Compound	Space group	System	Functional	Result
orthorhombic Hg3Se2Te	Imm2, orthorhombic	-	SevenNet-l3i5 (machine-learned potential)	V/N 32.9 Å³ per atom
rhombohedral Ta2MoCo9 intermetallic	R-3m, rhombohedral	(0001)-oriented surface, 6.1 Å thick film	DFT (PBEsol)	specific surface energy 3.11 J m⁻²
monoclinic rhenium tungsten sulfide (ReWS4)	Pm, monoclinic	2D sheet, N = 2 layers	PBE+D3(BJ)	cleaving energy 0.60 J m⁻²
hexagonal close-packed titanium	-	(0001)-oriented surface, 13.7 Å thick film	MS2	near-Fermi-level density of states (DOS, window half-width ≈ 0.2 eV) 1.317 states/eV per atom
ilmenite NiTiO3	R-3	(0001) surface, 13.6 Å film	DFT (PBEsol)	work function Φ 6.70 eV
orthorhombic Al2NP	Pmn2_1, orthorhombic	-	DFT (PBEsol)	shear sound speed (polycrystalline) 4.249 km s⁻¹; Debye temperature from elastic constants 579.5 K
rhombohedral NbTiCN	R3m, rhombohedral	-	PET-MAD-S 1.6 (machine-learned potential)	V/N 10.5 Å³ per atom
tetragonal germanium (Ge)	I4/mmm, tetragonal	(101)-oriented surface, H-terminated 10.3 Å slab	DFT (PBE)	electron affinity (EA) 3.78 eV